Simulation summary

crystal	system	method	transition-state interatomic distance of the Ge–Ge bond made in the reaction [Å]	d(H–Ge) at the TS (bond formed) [Å]	TS bond length of the Ge–H bond that is cleaved [Å]	lower bound on the imaginary frequency of the transition state [cm⁻¹]
otherwise H-covered Si(001)-2×1	reaction Ge2H6(g) → Ge2H5* + H* (dissociative adsorption) at the two atoms of one dimer (bare Ge and bare Ge), 2.36 nm² cell	r2SCAN+rVV10	3.02	1.66	1.84	176